Simulation summary

SOGGA11 predicts that Al4SbP3 (space group P-43m) has a bulk elastic modulus of 78 GPa.